{"formula": "Cl solute at the Σ13 (31-40)/[0001] symmetrical tilt grain boundary of hcp Ru", "case": "0.83 nm² per solute atom", "xc": "DFT-r2SCAN", "remark": "not checked against measurements; the host has moments that may be an artifact", "solute energy at the fracture surface, left in place after cleavage, relative to substitutional solution in bulk Ru (negative = segregates) [eV]": -5.48}